Simulation summary

W(110), with half a layer of O in threefold hollows (2×1), reaction [C6H5N]H* + Ru(EtCp)2 → [C6H5N]Ru(EtCp)* + EtCpH (Ru(EtCp)2 = bis(ethylcyclopentadienyl)ruthenium) at a full inhibitor layer of aniline (bound by aniline → C6H6N* + ½ H2; 3.5 per nm²), 1.70 nm² cell, gas at 10 Pa
functional: transition-state theory on rev-vdW-DF2//r²SCAN+rVV10
remark: not checked against measurements; from a constrained structure, not a true saddle; with estimated vibrations
log10 k_fwd (k_fwd in s⁻¹, adsorbed reactant) at 250 °C: -40.0

amorphous HfO2 with 6.7 OH per nm², reaction O-H* + HfCl4 → O-HfCl3* + HCl at a full inhibitor layer of butyltrihydroxysilane (bound by Si(nBu)(OH)3 + OH* → SiC4H11O3* + H2O; 4.2 per nm²), 1.19 nm² cell, gas at 10 Pa
functional: transition-state theory on optB88-vdW//r²SCAN+rVV10
remark: not checked against measurements; an unconfirmed saddle; one patch of a glass that a learned potential made; other bonds change too; the reference layer relaxed to a lower form; with estimated vibrations
log10 k_fwd (k_fwd in s⁻¹, adsorbed reactant) at 250 °C: 0.0

bare Cu(111) surface, reaction Ru(EtCp)2 → Ru(EtCp)* + EtCp* (Ru(EtCp)2 = bis(ethylcyclopentadienyl)ruthenium) at a full inhibitor layer of octylphosphonic acid (bound by OctPO3H2 → PC8H18O3* + ½ H2; 5.4 per nm²), 1.48 nm² cell, gas at 10 Pa
functional: transition-state theory on optB88-vdW//r²SCAN+rVV10
remark: not checked against measurements; a surface atom is drawn up, over an unknown barrier; from a constrained structure, not a true saddle; the inhibitors move aside, over an unknown barrier; with estimated vibrations
log10 k_fwd (k_fwd in s⁻¹, adsorbed reactant) at 250 °C: -70.7

a-SiO2 with an OH site density of 4.1 sites/nm², reaction O-[C10H23Si]* + Ru(EtCp)2 → O-Ru(EtCp)* + [C10H23Si]EtCp (Ru(EtCp)2 = bis(ethylcyclopentadienyl)ruthenium) at a full inhibitor layer of (dimethylamino)dimethyl(octyl)silane (bound by SiMe2(nOct)(NMe2) + H* → SiC10H23* + C2H7N; 2.8 per nm²), less one molecule per cell,, 1.45 nm² cell, gas at 10 Pa
functional: transition-state theory on optB88-vdW//r²SCAN+rVV10
remark: not checked against measurements; from a constrained structure, not a true saddle; one patch of a glass that a learned potential made; the reference layer relaxed to a lower form; the slab has a lower form; with estimated vibrations
log10 k_fwd (k_fwd in s⁻¹, adsorbed reactant) at 250 °C: -42.2

bare Ru(0001), reaction [C5H14NSi]* + CoCp2 → C5H5* + [C5H14NSi]Co(C5H5)* (CoCp2 = bis(cyclopentadienyl)cobalt) at a full inhibitor layer of (dimethylamino)trimethylsilane (bound by SiMe3(NMe2) → SiC5H14N* + ½ H2; 1.9 per nm²), 1.57 nm² cell, gas at 10 Pa
functional: transition-state theory on rev-vdW-DF2//r²SCAN+rVV10
remark: not checked against measurements; from a constrained structure, not a true saddle; its electronic state is in doubt; with estimated vibrations
log10 k_fwd (k_fwd in s⁻¹, adsorbed reactant) at 250 °C: -27.7